*CHCOH → *CCOH + *H over Ru(10-11)
functional: harmonic transition-state theory on RPBE//rev-vdW-DF2
log10 of the forward rate constant in s⁻¹ (200 °C): 7.0
log10 of the forward rate constant in s⁻¹ (300 °C): 8.2
log10 of the forward rate constant in s⁻¹ (400 °C): 8.9
log10 of the backward rate constant in s⁻¹ (300 °C, per site at unit coverages): 6.0
log10 of the reaction probability per collision from the gas (300 °C): 0.0

*MoH2 + *H → *MoH + *H2 on Mo(111)
functional: harmonic transition-state theory on optB88-vdW//rev-vdW-DF2
remark: the same calculation in rev-vdW-DF2 missed its lab check on barriers
log10 of the forward rate constant in s⁻¹ (200 °C, per site at unit coverages): 2.3
log10 of the forward rate constant in s⁻¹ (300 °C, per site at unit coverages): 4.4
log10 of the forward rate constant in s⁻¹ (400 °C, per site at unit coverages): 5.9

Rh(CH3)F5(ads) → RhF5(ads) + CH3(ads) on Rh(111)
functional: harmonic transition-state theory on RPBE//rev-vdW-DF2
remark: a much lower path may exist
log10 of the forward rate constant in s⁻¹ (200 °C): -5.8
log10 of the forward rate constant in s⁻¹ (300 °C): -2.7
log10 of the forward rate constant in s⁻¹ (400 °C): -0.6
log10 of the backward rate constant in s⁻¹ (300 °C, per site at unit coverages): -0.8